Calculated properties

formula & symmetry & theory & energy above the hull (EAH) [meV atom⁻¹] & cohesive energy [eV/atom] & ρ [g/cm3] \\
\hline
FeAl2S4 & I-4 & r²SCAN & 0.0 & 4.43 & 2.67 \\